DFT results

- Al₃Cu₂CoCa₃Sr₃ (Cm, No. 8), at 0.5 GPa: PBEsol electronic density of states near the Fermi level (within about 0.4 eV) 0.876 states/eV per atom
- CoRhBaAs₂ (F222, No. 22): LDA electronic density of states near the Fermi level (within about 0.4 eV) 0.768 states/eV per atom
- MoCr₂V₂ (Amm2, No. 38): PBEsol electronic density of states near the Fermi level (within about 0.4 eV) 0.727 states/eV per atom, GH 91.37 GPa, Young's modulus (Voigt–Reuss–Hill average) 243.9 GPa, largest normal-mode wavenumber at the simulation cell's Brillouin-zone center 318.6 cm⁻¹, mixing enthalpy with respect to I4/mmm V₂Cr₃ and I4/mmm V₂Mo₃ 33.49 meV/atom, νH 0.335
- Ti₃HfGe₂ (Fmm2, No. 42): r2SCAN electronic density of states near the Fermi level (within about 0.4 eV) 0.541 states/eV per atom, largest normal-mode wavenumber at the simulation cell's Brillouin-zone center 319.2 cm⁻¹, mixing enthalpy with respect to I4/mcm Hf₂Ge and I4/mcm Ti₂Ge 22.39 meV/atom
- YPt2Zn3 (Cmmm): r²SCAN+SOC electronic density of states near the Fermi level (within about 0.4 eV) 0.441 states/eV per atom
- zinc-blende BiIn: SCAN electronic density of states near the Fermi level (within about 0.4 eV) 0.129 states/eV per atom
- ZrCuAl (P-6m2): SCAN electronic density of states near the Fermi level (within about 0.4 eV) 0.522 states/eV per atom
- PbHg₂Sn₃S₆ (P3̄1m, No. 162): r²SCAN+rVV10 electronic density of states near the Fermi level (within about 0.4 eV) 0.254 states/eV per atom
- Ga₃AgBa (Fmm2, No. 42): r2SCAN electronic density of states near the Fermi level (within about 0.4 eV) 0.406 states/eV per atom
- CuTa₂Hf (P4/mmm, No. 123): r²SCAN+SOC electronic density of states near the Fermi level (within about 0.4 eV) 0.920 states/eV per atom
- Pt₄ScHfMg₂Sr₂ (C222, No. 21): HSE06 electronic density of states near the Fermi level (within about 0.4 eV) 0.427 states/eV per atom, GH 26.97 GPa, Young's modulus (Voigt–Reuss–Hill average) 72.89 GPa, largest normal-mode wavenumber at the simulation cell's Brillouin-zone center 309.3 cm⁻¹, νH 0.351, longitudinal wave velocity of the polycrystalline aggregate 3.612 km s⁻¹
- NbZr₅N₆ (P6̄m2, No. 187): MS-PBEl electronic density of states near the Fermi level (within about 0.4 eV) 0.291 states/eV per atom
- GaIn₅S₈ (I4̄, No. 82), +2% uniaxial strain along [110], other dimensions held: r2SCAN electronic density of states near the Fermi level (within about 0.4 eV) 0.257 states/eV per atom, total energy per atom referenced to zero strain 2.557 meV/atom, uniaxial stress σ (positive in tension) 1.650 GPa
- BiInY₆O₂ (Fm3̄m, No. 225): AM05 electronic density of states near the Fermi level (within about 0.4 eV) 0.855 states/eV per atom
- Rh₂TiGe (I4/mmm, No. 139): LDA (VWN) electronic density of states near the Fermi level (within about 0.4 eV) 0.543 states/eV per atom
- Ga₂Pt₄Ca₃Sr (C2, No. 5): r²SCAN+SOC electronic density of states near the Fermi level (within about 0.4 eV) 0.399 states/eV per atom, mixing enthalpy with respect to Immm Ca₂Pt₂Ga and Immm Sr₂Pt₂Ga 8.731 meV/atom
- Ni₂Pt₂Mn (C2/m, No. 12): HISS electronic density of states near the Fermi level (within about 0.4 eV) 0.373 states/eV per atom, spin polarisation near the Fermi level -23.58 %, max. atomic spin moment ms 4.320 μB
- FeIr5 (Cmmm), +2.4% uniaxial strain along [100]: r²SCAN+SOC electronic density of states near the Fermi level (within about 0.4 eV) 0.919 states/eV per atom, max. atomic spin moment ms 3.205 μB, largest absolute orbital contribution to an atom's magnetic moment 0.080 μB
- InPd₂F₈ (C2/m, No. 12), +0.5% uniaxial strain along [010]: LDA electronic density of states near the Fermi level (within about 0.4 eV) 0.259 states/eV per atom, total energy per atom referenced to zero strain 0.126 meV/atom, uniaxial stress σ (positive in tension) 0.594 GPa
- W3S8O (Cmmm), at 6 GPa: r²SCAN+SOC electronic density of states near the Fermi level (within about 0.4 eV) 0.475 states/eV per atom
- Ba2AlTe4 (P21/m): LDA electronic density of states near the Fermi level (within about 0.4 eV) 0.105 states/eV per atom
- In₆Hg₃Hf₂La (C2/m, No. 12): AM05 electronic density of states near the Fermi level (within about 0.4 eV) 0.435 states/eV per atom
- Ga₂AlLa₃Ba₃Si₃ (C2, No. 5), on the lattice of Ca3La3AlGa2Si3: HSEsol electronic density of states near the Fermi level (within about 0.4 eV) 0.434 states/eV per atom
- Pd₉FeHf₂ (P3̄m1, No. 164): r2SCAN (remark: not the ground state) electronic density of states near the Fermi level (within about 0.4 eV) 0.367 states/eV per atom, spin polarisation near the Fermi level -33.66 %, largest normal-mode wavenumber at the simulation cell's Brillouin-zone center 219.9 cm⁻¹, max. atomic spin moment ms 3.716 μB, mixing enthalpy with respect to Pm3̄m FePd₃ and Pm3̄m HfPd₃ -12.22 meV/atom
- Sn₂Au₄SrBa₃ (C2, No. 5): PBEsol electronic density of states near the Fermi level (within about 0.4 eV) 0.418 states/eV per atom, GH 20.54 GPa, Young's modulus (Voigt–Reuss–Hill average) 54.16 GPa, largest normal-mode wavenumber at the simulation cell's Brillouin-zone center 120.8 cm⁻¹, mixing enthalpy with respect to Immm Ba₂Au₂Sn and Immm Sr₂Au₂Sn 5.021 meV/atom, νH 0.318
- Ru4Ni2AlIn5 (I4/mmm): WC electronic density of states near the Fermi level (within about 0.4 eV) 0.745 states/eV per atom
- GaAl₂Co₂Si (Imma, No. 74): PBEsol electronic density of states near the Fermi level (within about 0.4 eV) 0.497 states/eV per atom, spin polarisation near the Fermi level 2.47 %, GH 63.86 GPa, Young's modulus (Voigt–Reuss–Hill average) 166.3 GPa, max. atomic spin moment ms 0.058 μB, νH 0.302
- SnIn₅Ni₆ (R32, No. 155), +0.75% shear strain between [0001] and [1-100]: LDA electronic density of states near the Fermi level (within about 0.4 eV) 0.552 states/eV per atom
- La₂Gd₂ON₃ (Pm, No. 6): r2SCAN electronic density of states near the Fermi level (within about 0.4 eV) 0.200 states/eV per atom, spin polarisation near the Fermi level -2.22 %, GH 85.54 GPa, Young's modulus (Voigt–Reuss–Hill average) 214.2 GPa, largest normal-mode wavenumber at the simulation cell's Brillouin-zone center 484.8 cm⁻¹, max. atomic spin moment ms 6.983 μB
- Ir3Sn2Pb (R32): HSE12 electronic density of states near the Fermi level (within about 0.4 eV) 0.303 states/eV per atom
- HfZrIr4Ga2 (Cmmm): vdW-DF-cx electronic density of states near the Fermi level (within about 0.4 eV) 0.246 states/eV per atom
- TiPd (P4/mmm): PBEsol electronic density of states near the Fermi level (within about 0.4 eV) 1.287 states/eV per atom, largest normal-mode wavenumber at the simulation cell's Brillouin-zone center 260.3 cm⁻¹